{"compound": "rutile TiO2/GeO2 (110) superlattice", "system": "alternating 2 and 1 cation planes, zero stress", "method": "HSE06 on r2SCAN+rVV10 geometries", "remark": "not checked against measurements", "excess energy over the rutile end members, 0.667 TiO2 + 0.333 GeO2 [meV per formula unit]": 32.5}